Formula, Space group, System, Method, DOS within ~0.4 eV of EF [states/eV per atom], Spin polarization near the Fermi level [%], Total spin magnetic moment of the cell [μB], Maximum local spin moment [μB]
MnGaGe, P4/nmm, "Ga-site Si (Si_{Ga}), substitution level 1/8", r²SCAN, 0.455, -19.80, 24.51, 3.339